First-principles data

monoclinic CSi3 (No. 12) was studied in SCAN, where its DOS near EF (about ±0.2 eV) equals 0.070 states/eV per atom.